First-principles data

With r²SCAN+rVV10, we obtain for an N atom (in C12H33HfN4; bonded to H, 2 C and Hf; donating an H bond to O) of reacted Hf(NEtMe)4 (turned into C12H33HfN4 (with H from the slab, on O)) on a-SiO2 with OH coverage of 4.1 nm⁻² (areal coverage of 0.69 per square nanometer) (remark: one small patch, and a learned potential made the glass; the surface is metastable, as it has a lower form; other products may be lower) an internuclear distance of the nitrogen-hydrogen bond of 1.02 Å, an internuclear distance of the nitrogen-carbon bond of 1.48 Å, an internuclear distance of the nitrogen-hafnium bond of 2.50 Å, a d(H···O) of the donated H-bond of 2.21 Å and a height along the surface normal, measured from the adsorbate-free slab's topmost heavy atom of -0.1 Å. Calculations on a surface N atom (bonded to H and Ta; 1.7 Å above the adsorbate-free surface's top heavy atom) beside reacted H2O (split into OH (on Ta) and H (on N)) on distorted cubic TaN(100) without adsorbates (areal coverage of 0.65 per square nanometer) with r²SCAN+rVV10 (remark: the thin slab distorts; the surface is metastable, as it has a lower form; other products may be lower) yield an internuclear distance of the nitrogen-hydrogen bond of 1.01 Å and an internuclear distance of the nitrogen-tantalum bond of 1.76 Å. With r²SCAN+rVV10, we obtain for a surface N atom (bonded to H and 2 Si; 1.3 Å below the surface's top heavy atom; one of 9 alike) of β-Si3N4(0001) with 6.0 F and 6.0 NH per nm² an internuclear distance of the nitrogen-hydrogen bond of 1.01 Å, a shortest N–Si bond length of 1.69 Å and a maximum N–Si bond length of 1.71 Å. With r²SCAN+rVV10, we obtain for an N atom (bonded to H and 2 C, and to Cu of the surface) of intact adsorbed HNMe2 on bare (111)-oriented copper surface (areal coverage of 1.14 per square nanometer) an internuclear distance of the nitrogen-hydrogen bond of 1.02 Å, an internuclear distance of the nitrogen-carbon bond of 1.47 Å, a d(N–Cu_surf) of 2.12 Å and a height along the surface normal, measured from the adsorbate-free slab's topmost heavy atom of 2.3 Å. Calculations on an N atom (bonded to H and 2 Si) of intact adsorbed SiMe3(NHSiMe3) on bare Rh(111) (coverage 1.01 per nm²) with r²SCAN+rVV10 (remark: at best metastable, as a reacted form is lower) yield an internuclear distance of the nitrogen-hydrogen bond of 1.02 Å, a shortest N–Si bond length of 1.73 Å, a maximum N–Si bond length of 1.74 Å and a height along the surface normal, measured from the adsorbate-free slab's topmost heavy atom of 3.5 Å. With r²SCAN+rVV10, we obtain for an N atom (bonded to 2 H and C, and to Mo of the surface) of intact adsorbed BuNH2 on Mo(110)-(2×1) with 0.5 ML of O in threefold hollow sites (areal coverage of 0.89 per square nanometer) an internuclear distance of the nitrogen-hydrogen bond of 1.02 Å, an internuclear distance of the nitrogen-carbon bond of 1.49 Å, a d(N–Mo_surf) of 2.34 Å and a height along the surface normal, measured from the adsorbate-free slab's topmost heavy atom of 1.3 Å. Calculations on an N atom (in C6H6N; bonded to H and C, and to Ga of the surface; accepting an H bond from N, donating an H bond to N) of the adsorbed product of the step NH2* + aniline → NHPh* + NH3 on (10-10) surface of GaN with one NH2 group bound to each outermost gallium atom and one hydrogen atom to each outermost nitrogen atom (areal coverage of 1.01 per square nanometer) with r²SCAN+rVV10 (remark: the product may have lower forms) yield an internuclear distance of the nitrogen-hydrogen bond of 1.02 Å, an internuclear distance of the nitrogen-carbon bond of 1.39 Å, a d(N–Ga_surf) of 1.90 Å, a H···acceptor distance of the hydrogen bond accepted from N of 2.37 Å, a d(H···N) of the donated H-bond of 2.27 Å and a height along the surface normal, measured from the adsorbate-free slab's topmost heavy atom of 0.0 Å. With r²SCAN+rVV10, we obtain for an N atom (in C12H31N4W; bonded to H, 2 C and W; donating an H bond to O) of reacted W(NtBu)2(NMe2)2 (turned into C12H31N4W (with H from the slab, on O)) on amorphous Al2O3 with 7.2 OH per nm² (coverage 0.45 per nm²) (remark: one small patch, and a learned potential made the glass; the surface is metastable, as it has a lower form; other products may be lower) an internuclear distance of the nitrogen-hydrogen bond of 1.03 Å, a shortest N–C bond length of 1.47 Å, a maximum N–C bond length of 1.48 Å, an internuclear distance of the nitrogen-tungsten bond of 2.23 Å, a d(H···O) of the donated H-bond of 1.81 Å and a height along the surface normal, measured from the adsorbate-free slab's topmost heavy atom of 0.2 Å. With r²SCAN+rVV10, we obtain for a surface N atom (bonded to 2 H and Al, and to Al of the adsorbate; donating 2 H bonds to N; level with the adsorbate-free surface's top heavy atom) beside the adsorbed product of the step N-AlMe2* + NH3 → N-AlMe(NH2)* + CH4 (earlier: AlMe3 monomer binds at N-H and loses Me as CH4) on (10-10) surface of AlN with one NH2 group bound to each outermost aluminum atom and one hydrogen atom to each outermost nitrogen atom (areal coverage of 1.08 per square nanometer) (remark: the product may have lower forms) an internuclear distance of the nitrogen-hydrogen bond of 1.02 Å, an internuclear distance of the nitrogen-aluminum bond of 1.88 Å, a surface–adsorbate N–Al bond length of 1.94 Å and a d_min(H···N) as H-bond donor of 2.16 Å. With r²SCAN+rVV10, we obtain for an N atom (bonded to H and 2 C, and to Si of the surface) of intact adsorbed HNEtMe on clean Si(100)-p(2×2) surface with asymmetric dimers (areal coverage of 0.85 per square nanometer) an internuclear distance of the nitrogen-hydrogen bond of 1.03 Å, a shortest N–C bond length of 1.49 Å, a maximum N–C bond length of 1.50 Å, a d(N–Si_surf) of 1.94 Å and a height along the surface normal, measured from the adsorbate-free slab's topmost heavy atom of 1.4 Å. With r²SCAN+rVV10, we obtain for an N atom (bonded to H, 2 C and Zr) of intact adsorbed Zr(NMe2)4 on Ru(0001), with a full layer of H in fcc hollows (coverage 0.99 per nm²) (remark: partly dissociated, with a bond stretched by over 18%; a bond of the surface opens) an internuclear distance of the nitrogen-hydrogen bond of 1.03 Å, an internuclear distance of the nitrogen-carbon bond of 1.47 Å, an internuclear distance of the nitrogen-zirconium bond of 2.56 Å and a height along the surface normal, measured from the adsorbate-free slab's topmost heavy atom of 3.3 Å. Calculations on an N atom (bonded to H, and to 2 Al and Ni of the surface) of intact adsorbed NH on bare, unpassivated (110) NiAl (areal coverage of 1.08 per square nanometer) with r²SCAN+rVV10 yield an internuclear distance of the nitrogen-hydrogen bond of 1.01 Å, a d(N–Al_surf) of 1.88 Å, a d(N–Ni_surf) of 1.96 Å and a height along the surface normal, measured from the adsorbate-free slab's topmost heavy atom of 1.1 Å.